Simulation summary

* single GaS sheet on a polar monolayer Ga₂Te₃ substrate of the α-In₂Se₃ structure type, 2×2 top layer, 30° interlayer rotation, √3×√3 polar bottom layer strained to fit, its intrinsic dipole pointing away from GaS above its sixfold side: HSE06-D3(BJ) on r²SCAN+rVV10 geometries (remark: not checked against measurements) electrostatic potential step ΔV (upper minus lower vacuum) -0.830 V